Computed values

Within DFT (r2SCAN), an In atom (neighbours O at 2.03, 2.09, 2.14, 2.19 and 2.34 Å; H at 2.29 Å; nearest metal Ga at 2.99 Å; 2.29 Å from the defect) at interstitial H (charge 0; as H on metal; nearest metals In at 2.3 Å, Ga at 3.1 Å, In at 3.1 Å, Zn at 3.2 Å and In at 3.2 Å) in InGaZnO$_4$ in a low-density amorphous state at 5.24 g/cm³ (remark: a learned potential made the glass; this form is never the stable one in HSE06) is found to have a s-orbital spin population in the atom's PAW sphere of -0.009 electrons, a p-orbital spin population in the atom's PAW sphere of 0.000 electrons and an atomic d spin population ρ$_d$ within the PAW radius of 0.011 electrons.